According to DFT-r2SCAN, FeSbS (space group P2<sub>1</sub>/c) has a field gradient Vzz (S) of -4.18 ×10²¹ V/m², a field gradient's asymmetry (S) of 0.26, a quadrupole coupling size (S) of 7.02 MHz and a highest NQR line (S) of 3.55 MHz.
At the r²SCAN+rVV10 level, C<sub>26</sub>H<sub>22</sub>Bi<sub>2</sub>Br<sub>6</sub>S<sub>4</sub> (space group P-1) shows a field gradient Vzz (Bi) of -13.4 ×10²¹ V/m², a field gradient's asymmetry (Bi) of 0.14, a quadrupole coupling size (Bi) of 137 MHz and a highest NQR line (Bi) of 22.8 MHz.
According to r²SCAN+rVV10, ordered Cs<sub>0.25</sub>K<sub>0.75</sub>Br (space group Cmmm) has a field gradient Vzz (Cs) of 2.49 ×10²¹ V/m², a field gradient's asymmetry (Cs) of 0.79, a quadrupole coupling size (Cs) of 0.207 MHz and a highest NQR line (Cs) of 0.041 MHz.
At the DFT-r2SCAN level, ScRh<sub>2</sub>Zn (space group P4/mmm) shows a field gradient Vzz (Sc) of 0.18 ×10²¹ V/m², a field gradient's asymmetry (Sc) of 0.00, a quadrupole coupling size (Sc) of 0.961 MHz, a highest NQR line (Sc) of 0.206 MHz, a field gradient Vzz (Rh) of -8.06 ×10²¹ V/m² and a field gradient's asymmetry (Rh) of 0.50.
According to r²SCAN+rVV10, PbC2O4 (space group P-1) has a field gradient Vzz (Pb) of -12.3 ×10²¹ V/m² and a field gradient's asymmetry (Pb) of 0.72.
At the r²SCAN+rVV10 level, RbErBeSe<sub>3</sub> (space group Cmcm) shows a field gradient Vzz (Rb) of -2.23 ×10²¹ V/m², a field gradient's asymmetry (Rb) of 0.71, a quadrupole coupling size (Rb) of 7.20 MHz, a highest NQR line (Rb) of 3.89 MHz, a field gradient Vzz (Be) of -0.36 ×10²¹ V/m² and a field gradient's asymmetry (Be) of 0.49.
At the DFT-r2SCAN level, YMg<sub>2</sub>Co<sub>9</sub> (space group R-3m) shows a field gradient Vzz (Y) of 7.07 ×10²¹ V/m², a field gradient's asymmetry (Y) of 0.06, a field gradient Vzz (Mg) of -0.05 ×10²¹ V/m², a field gradient's asymmetry (Mg) of 0.87, a quadrupole coupling size (Mg) of 0.233 MHz and a highest NQR line (Mg) of 0.063 MHz.
According to DFT-r2SCAN, NbRhIn (space group P6<sub>3</sub>/mmc) has a field gradient Vzz (Rh) of 2.09 ×10²¹ V/m², a field gradient's asymmetry (Rh) of 0.00, a field gradient Vzz (In) of 3.85 ×10²¹ V/m², a field gradient's asymmetry (In) of 0.00, a quadrupole coupling size (In) of 71.8 MHz and a highest NQR line (In) of 12.0 MHz.
According to DFT-r2SCAN, Zr<sub>3</sub>Fe<sub>2</sub>Co (space group Cmmm) has a field gradient Vzz (Co) of 0.83 ×10²¹ V/m², a field gradient's asymmetry (Co) of 0.05, a quadrupole coupling size (Co) of 8.40 MHz and a highest NQR line (Co) of 1.80 MHz.
According to DFT-r2SCAN, ordered Ta<sub>2</sub>Ge<sub>0.5</sub>Si<sub>0.5</sub> (space group P4/mcc) has a field gradient Vzz (Ta) of 12.6 ×10²¹ V/m², a field gradient's asymmetry (Ta) of 0.39, a quadrupole coupling size (Ta) of 963 MHz, a highest NQR line (Ta) of 203 MHz, a field gradient Vzz (Ge) of 12.1 ×10²¹ V/m² and a field gradient's asymmetry (Ge) of 0.00.
According to DFT-r2SCAN, Pr<sub>2</sub>GeO<sub>4</sub>(CN<sub>2</sub>) (space group P-1) has a field gradient Vzz (Ge) of -7.86 ×10²¹ V/m², a field gradient's asymmetry (Ge) of 0.49, a quadrupole coupling size (Ge) of 37.3 MHz, a highest NQR line (Ge) of 6.09 MHz, a field gradient Vzz (C) of -4.16 ×10²¹ V/m² and a field gradient's asymmetry (C) of 0.09.
According to r²SCAN+U, Ag<sub>2</sub>FeCrO<sub>4</sub> (space group P-3m1) has a field gradient Vzz (Ag) of -17.7 ×10²¹ V/m², a field gradient's asymmetry (Ag) of 0.00, a field gradient Vzz (Fe) of 3.19 ×10²¹ V/m², a field gradient's asymmetry (Fe) of 0.01, a field gradient Vzz (Cr) of 2.27 ×10²¹ V/m² and a field gradient's asymmetry (Cr) of 0.02.
At the r²SCAN+rVV10 level, Ag(NH<sub>3</sub>)I (space group P2<sub>1</sub>/m) shows a field gradient Vzz (Ag) of -16.7 ×10²¹ V/m², a field gradient's asymmetry (Ag) of 0.60, a field gradient Vzz (N) of -5.28 ×10²¹ V/m², a field gradient's asymmetry (N) of 0.03, a quadrupole coupling size (N) of 2.61 MHz and a highest NQR line (N) of 1.97 MHz.
According to DFT-r2SCAN, ordered W<sub>0.5</sub>Mo<sub>0.5</sub>Co<sub>3</sub> (space group Pmm2) has a field gradient Vzz (W) of -4.19 ×10²¹ V/m², a field gradient's asymmetry (W) of 0.44, a field gradient Vzz (Mo) of -2.13 ×10²¹ V/m², a field gradient's asymmetry (Mo) of 0.55, a quadrupole coupling size (Mo) of 1.13 MHz and a highest NQR line (Mo) of 0.323 MHz.
At the DFT-r2SCAN level, Ba<sub>2</sub>H<sub>3</sub>I (space group P-3m1) shows a field gradient Vzz (Ba) of 5.91 ×10²¹ V/m², a field gradient's asymmetry (Ba) of 0.00, a quadrupole coupling size (Ba) of 33.7 MHz, a highest NQR line (Ba) of 16.9 MHz, a field gradient Vzz (I) of 6.27 ×10²¹ V/m² and a field gradient's asymmetry (I) of 0.00.
According to DFT-r2SCAN, NASICON-type SrZr<sub>4</sub>(PO<sub>4</sub>)<sub>6</sub> has a field gradient Vzz (Sr) of -11.8 ×10²¹ V/m², a field gradient's asymmetry (Sr) of 0.00, a quadrupole coupling size (Sr) of 86.9 MHz, a highest NQR line (Sr) of 14.5 MHz, a field gradient Vzz (P) of 0.81 ×10²¹ V/m² and a field gradient's asymmetry (P) of 0.78.